crystal & case & theory & remark & result \\
\hline
gaseous MoCl2(NCMe)2 & name: bis(acetonitrile)dichloromolybdenum & B2GP-PLYP-D3(BJ)//ωB97X-D3(BJ) & not checked against measurements & vertical ionization energy 6.62 eV; adiabatic ionization energy 6.14 eV \\
gaseous GeMe2(iPr) & name: isopropyldimethylgermanium & r²SCAN-D4//ωB97X-D3(BJ) & not checked against measurements & vertical ionization energy 7.13 eV; adiabatic ionization energy 6.25 eV; vertical electron affinity 0.47 eV; adiabatic electron affinity 1.24 eV; anion vertical detachment energy 1.70 eV \\
gaseous Ir(NH2)2 & name: diamidoiridium & ωB97M-V//ωB97X-D3(BJ) & not checked against measurements & vertical ionization energy 8.19 eV; vertical electron affinity 0.96 eV; adiabatic electron affinity 1.08 eV; anion vertical detachment energy 1.04 eV \\
gaseous ZrMe(OMe) & name: methoxo(methyl)zirconium & ωB97M-V//ωB97X-D3(BJ) & not checked against measurements; a ground state's spin is unsure & vertical ionization energy 6.14 eV; adiabatic ionization energy 5.83 eV; vertical electron affinity 0.58 eV; adiabatic electron affinity 0.69 eV \\
gaseous Sn(CH2SiMe3)Cl3 & name: trichloro(trimethylsilylmethyl)tin & ωB97M-V//ωB97X-D3(BJ) & not checked against measurements & vertical ionization energy 10.41 eV; vertical electron affinity 0.21 eV; adiabatic electron affinity 1.77 eV; anion vertical detachment energy 3.35 eV \\
gaseous HfCp2F2 & name: bis(cyclopentadienyl)difluorohafnium & PBE0-D3(BJ)//ωB97X-D3(BJ) & not checked against measurements & vertical ionization energy 8.47 eV; adiabatic ionization energy 8.17 eV \\
gaseous SbCl & name: antimony monochloride & PBE0-D3(BJ)//ωB97X-D3(BJ) & not checked against measurements & vertical ionization energy 8.48 eV; adiabatic ionization energy 8.42 eV; vertical electron affinity 1.37 eV; adiabatic electron affinity 1.49 eV; anion vertical detachment energy 1.57 eV \\
gaseous SiEt2 & name: diethylsilicon & B2GP-PLYP-D3(BJ)//ωB97X-D3(BJ) & not checked against measurements & vertical ionization energy 7.89 eV; adiabatic ionization energy 7.46 eV; vertical electron affinity 0.38 eV; anion vertical detachment energy 0.57 eV \\
gaseous HfCl(OEt) & name: chloro(ethoxo)hafnium & PBE0-D3(BJ)//ωB97X-D3(BJ) & not checked against measurements; the spin-orbit correction may lower a closed shell slightly too much & vertical ionization energy 7.13 eV; adiabatic ionization energy 6.54 eV; vertical electron affinity 0.68 eV; adiabatic electron affinity 0.80 eV \\
gaseous tBu-dad & name: 1,4-di-tert-butyl-1,4-diazabutadiene & ωB97M-V//ωB97X-D3(BJ) & - & vertical ionization energy 9.13 eV; adiabatic electron affinity 0.17 eV \\
gaseous PtBr2 & name: platinum dibromide & r²SCAN-D4//ωB97X-D3(BJ) & not checked against measurements & vertical ionization energy 9.95 eV; vertical electron affinity 3.14 eV; adiabatic electron affinity 3.23 eV; anion vertical detachment energy 3.36 eV \\
gaseous WH2Cl4 & name: tetrachlorodihydridotungsten & CCSD(T)//ωB97X-D3(BJ) & not checked against measurements & vertical ionization energy 10.29 eV; adiabatic ionization energy (the cation is rearranged) 7.69 eV; vertical electron affinity 3.00 eV; adiabatic electron affinity 3.39 eV; anion vertical detachment energy 3.65 eV \\
gaseous FeO(OH) & name: hydroxooxoiron & PBE0-D3(BJ)//ωB97X-D3(BJ) & not checked against measurements; a ground state's spin is unsure & vertical ionization energy 10.17 eV; vertical electron affinity 1.87 eV; adiabatic electron affinity 1.98 eV \\
gaseous Ru(EtCp)(dmpd) & name: (2,4-dimethylpentadienyl)(ethylcyclopentadienyl)ruthenium (DER) & ωB97M-V//ωB97X-D3(BJ) & not checked against measurements & vertical ionization energy 6.97 eV; adiabatic ionization energy 6.53 eV \\
gaseous In(OSiH3) & name: (siloxo)indium & CCSD(T)//ωB97X-D3(BJ) & not checked against measurements & vertical ionization energy 9.88 eV; adiabatic ionization energy 9.38 eV; vertical electron affinity 0.22 eV; adiabatic electron affinity 0.33 eV; anion vertical detachment energy 0.48 eV \\
gaseous (SiMe2O)3 & name: hexamethylcyclotrisiloxane & PBE0-D3(BJ)//ωB97X-D3(BJ) & - & vertical ionization energy 9.02 eV; adiabatic ionization energy 8.97 eV \\